First-principles data

r2SCAN+SOC predicts that the (010) TlLi₂Cl₃ surface (Immm, No. 71) (film thickness 7.7 Å) has an ionisation energy of 6.51 eV.

PET-OMAD-S (machine-learned potential) predicts that SnAg₂LaGe (I4mm, No. 107) (remark: without LO-TO splitting) has a highest-frequency Γ mode without LO–TO splitting of 219 cm-1.